We ran r2SCANh on Li12Fe4NbO3(HPO4)3(PO4)4(OH) (P1) and found that its r²SCANh bandgap Eg is 2.86 eV.